DFT results

Ni11AlPt16Hf4 [Cm, No. 8] | r²SCAN | density of states within about 0.4 eV of the Fermi level: 0.701 states/eV per atom | spin polarisation near the Fermi level: -40.22 % | largest spin moment on one atom: 0.983 μB
Ni6Zn2C [Fm-3m], neutral Ni-on-Zn antisite, 36-atom cell | HSE | density of states within about 0.4 eV of the Fermi level: 0.237 states/eV per atom | spin polarisation near the Fermi level: -29.13 % | net spin moment of the cell: 2.07 μB | largest spin moment on one atom: 1.301 μB
Al2TaTi4C3 [R3m, No. 160], substitutional B on the C site (site 3 of 3), sublattice concentration 1/12 | GGA-PBEsol | density of states within about 0.4 eV of the Fermi level: 0.360 states/eV per atom
GaZn2Ir2 [P4/mbm, No. 127], neutral Zn vacancy, supercell size: 30 atoms | GGA-PBEsol | density of states within about 0.4 eV of the Fermi level: 0.219 states/eV per atom
Si3C4 [Imm2, No. 44], substitutional Ga on the Si site (site 6 of 6), 16.7% Ga-doped | BEEF-vdW | density of states within about 0.4 eV of the Fermi level: 0.123 states/eV per atom
Hf2Zr2CN3 [R-3m], neutral N-on-C antisite, 32-atom cell | GGA-PBEsol | density of states within about 0.4 eV of the Fermi level: 0.290 states/eV per atom
VMnSb2O8 [Cmmm, No. 65] | r2SCAN+rVV10 | density of states within about 0.4 eV of the Fermi level: 0.241 states/eV per atom | spin polarisation near the Fermi level: 98.99 % | largest spin moment on one atom: 3.840 μB
Mo4CrTa [P2/m, No. 10] | GGA-PBEsol | density of states within about 0.4 eV of the Fermi level: 0.605 states/eV per atom | shear modulus (Hill average): 115.2 GPa | Young's modulus (Hill average): 301.3 GPa | Poisson's ratio (Hill average): 0.308 | longitudinal speed of sound in a polycrystal: 6.051 km/s | transverse speed of sound in a polycrystal: 3.185 km/s
PbCoIrO6 [P312, No. 149], neutral O self-interstitial, supercell size: 27 atoms | DFT-LDA | density of states within about 0.4 eV of the Fermi level: 0.705 states/eV per atom | spin polarisation near the Fermi level: -0.77 % | largest spin moment on one atom: 0.099 μB
LaN2 [I4/mmm, No. 139], neutral N vacancy, supercell size: 24 atoms | DFT-LDA | density of states within about 0.4 eV of the Fermi level: 0.540 states/eV per atom
La2Cu3Ga [Fmmm] | rev-vdW-DF2 | density of states within about 0.4 eV of the Fermi level: 0.859 states/eV per atom
SnSTe [Imma, No. 74], neutral Te vacancy, supercell size: 36 atoms | HSE | density of states within about 0.4 eV of the Fermi level: 0.175 states/eV per atom
Sc8C3Se3O [R-3m, No. 166], substitutional P on the C site, sublattice concentration 1/6 | DFT-LDA | density of states within about 0.4 eV of the Fermi level: 0.426 states/eV per atom
Bi4RhLa2 [P-4m2, No. 115], substitutional Si on the Bi site (site 2 of 3), sublattice concentration 1/16 | HISS | density of states within about 0.4 eV of the Fermi level: 0.474 states/eV per atom
PdNb2 [P4/nmm, No. 129], substitutional vanadium on the Nb site (next to 13 Nb and 1 Pd), sublattice concentration 1/16 | HISS | density of states within about 0.4 eV of the Fermi level: 0.609 states/eV per atom
Mo11Ti [C2/m, No. 12] | GGA-PBEsol | density of states within about 0.4 eV of the Fermi level: 0.567 states/eV per atom
TiZrTe4 [P2/m, No. 10], substitutional Bi on the Zr site, sublattice concentration 1/4 | rVV10 | density of states within about 0.4 eV of the Fermi level: 0.399 states/eV per atom
V8Ti2GeSi5 [P1, No. 1], neutral H interstitial, supercell size: 32 atoms | HSE | density of states within about 0.4 eV of the Fermi level: 0.512 states/eV per atom
SnSi3CGe3 [Pmm2, No. 25], neutral Ge antisite on the Sn site, supercell size: 32 atoms | r²SCAN | density of states within about 0.4 eV of the Fermi level: 0.104 states/eV per atom
Cu2UAs2 [P-3m1, No. 164] | HSE | density of states within about 0.4 eV of the Fermi level: 0.168 states/eV per atom | spin polarisation near the Fermi level: 94.56 % | largest spin moment on one atom: 1.895 μB
Ga4Pt3IrLa2 [P-4m2, No. 115] | r2SCAN+rVV10 | density of states within about 0.4 eV of the Fermi level: 0.530 states/eV per atom
WTa [P-1, No. 2], substitutional Mo on the Ta site (site 3 of 4), sublattice concentration 1/16 | GAM | density of states within about 0.4 eV of the Fermi level: 0.718 states/eV per atom
Pd3Se4 [R-3m, No. 166], substitutional S on the Se site (site 1 of 2), sublattice concentration 1/16 | r²SCAN | density of states within about 0.4 eV of the Fermi level: 0.377 states/eV per atom
Pt2W [Immm, No. 71] | LAK | density of states within about 0.4 eV of the Fermi level: 0.502 states/eV per atom